Calculated properties

Calculations on Mo0.75W0.25S2 on MoS2 with HSE06 with r²SCAN's spin-orbit shift yield a calculated band gap E_g of the bottom layer of 2.07 eV and a calculated band gap E_g of the top layer of 2.06 eV.
With HSE06 with r²SCAN's spin-orbit shift, we obtain for the 2D heterostructure SnS2/GaGeTe (remark: unreliable, as it has next to no gap) a calculated band gap E_g of the bottom layer of 1.58 eV and a calculated band gap E_g of the top layer of 2.46 eV.
With HSE06 with r²SCAN's spin-orbit shift, we obtain for the 2D heterostructure ZrS2/PtSe2 a calculated band gap E_g of the bottom layer of 1.74 eV and a calculated band gap E_g of the top layer of 1.98 eV.
Calculations on the 2D heterostructure CF/GeS with HSE06 with r²SCAN's spin-orbit shift yield a calculated band gap E_g of the bottom layer of 2.38 eV and a calculated band gap E_g of the top layer of 4.91 eV.
With HSE06 with r²SCAN's spin-orbit shift, we obtain for ZrNI on Mo0.75W0.25S2 a calculated band gap E_g of the bottom layer of 2.06 eV and a calculated band gap E_g of the top layer of 1.17 eV.
With HSE06 with r²SCAN's spin-orbit shift, we obtain for HfSe3 on WSi2N4 a calculated band gap E_g of the bottom layer of 2.73 eV and a calculated band gap E_g of the top layer of 1.05 eV.
Calculations on the 2D heterostructure CdCl2/GaSe with HSE06 with r²SCAN's spin-orbit shift yield a calculated band gap E_g of the bottom layer of 2.98 eV and a calculated band gap E_g of the top layer of 5.39 eV.
Calculations on the 2D heterostructure LaOBr/WS2 with HSE06 with r²SCAN's spin-orbit shift yield a calculated band gap E_g of the bottom layer of 2.04 eV and a calculated band gap E_g of the top layer of 5.54 eV.
With HSE06 with r²SCAN's spin-orbit shift, we obtain for the 2D heterostructure SnSb2Te4/SnS2 (remark: unreliable, as it has next to no gap) a calculated band gap E_g of the bottom layer of 2.46 eV and a calculated band gap E_g of the top layer of 0.585 eV.
With HSE06 with r²SCAN's spin-orbit shift, we obtain for GaSe on SbI3 a calculated band gap E_g of the bottom layer of 2.42 eV and a calculated band gap E_g of the top layer of 2.98 eV.
With HSE06 with r²SCAN's spin-orbit shift, we obtain for GaSe on HfS3 a calculated band gap E_g of the bottom layer of 1.94 eV and a calculated band gap E_g of the top layer of 2.98 eV.
Calculations on GeS on PtSSe with HSE06 with r²SCAN's spin-orbit shift yield a calculated band gap E_g of the bottom layer of 2.11 eV and a calculated band gap E_g of the top layer of 2.38 eV.
With HSE06 with r²SCAN's spin-orbit shift, we obtain for the 2D heterostructure MoSSe/MoSe2 a calculated band gap E_g of the bottom layer of 1.79 eV and a calculated band gap E_g of the top layer of 1.94 eV.
Calculations on the 2D heterostructure MoTeSe/W0.25Mo0.75S2 with HSE06 with r²SCAN's spin-orbit shift yield a calculated band gap E_g of the bottom layer of 2.06 eV and a calculated band gap E_g of the top layer of 1.59 eV.
With HSE06 with r²SCAN's spin-orbit shift, we obtain for the 2D heterostructure WTeS/W0.25Mo0.75Te2 a calculated band gap E_g of the bottom layer of 1.33 eV and a calculated band gap E_g of the top layer of 1.65 eV.
Calculations on the 2D heterostructure ZrS3/PtTeSe with HSE06 with r²SCAN's spin-orbit shift yield a calculated band gap E_g of the bottom layer of 1.13 eV and a calculated band gap E_g of the top layer of 2.01 eV.
Calculations on the 2D heterostructure ScOBr/WS2 with HSE06 with r²SCAN's spin-orbit shift yield a calculated band gap E_g of the bottom layer of 2.04 eV and a calculated band gap E_g of the top layer of 4.83 eV.
With HSE06 with r²SCAN's spin-orbit shift, we obtain for the 2D heterostructure WSSe/HfSeS a calculated band gap E_g of the bottom layer of 1.41 eV and a calculated band gap E_g of the top layer of 1.90 eV.
Calculations on the 2D heterostructure WSi2N4/PtSeTe with HSE06 with r²SCAN's spin-orbit shift yield a calculated band gap E_g of the bottom layer of 1.13 eV and a calculated band gap E_g of the top layer of 2.73 eV.
Calculations on the 2D heterostructure HfS2/W0.25Mo0.75Se2 with HSE06 with r²SCAN's spin-orbit shift yield a calculated band gap E_g of the bottom layer of 1.78 eV and a calculated band gap E_g of the top layer of 2.01 eV.
Calculations on the 2D heterostructure ScOBr/PdS2 with HSE06 with r²SCAN's spin-orbit shift yield a calculated band gap E_g of the bottom layer of 2.21 eV and a calculated band gap E_g of the top layer of 4.83 eV.
With HSE06 with r²SCAN's spin-orbit shift, we obtain for ZrSSe on ZrSeS a calculated band gap E_g of the bottom layer of 1.38 eV and a calculated band gap E_g of the top layer of 1.38 eV.
Calculations on CdCl2 on arsenene with HSE06 with r²SCAN's spin-orbit shift yield a calculated band gap E_g of the bottom layer of 2.12 eV and a calculated band gap E_g of the top layer of 5.39 eV.
With HSE06 with r²SCAN's spin-orbit shift, we obtain for the 2D heterostructure ZrNCl/W0.25Mo0.75S2 a calculated band gap E_g of the bottom layer of 2.06 eV and a calculated band gap E_g of the top layer of 2.88 eV.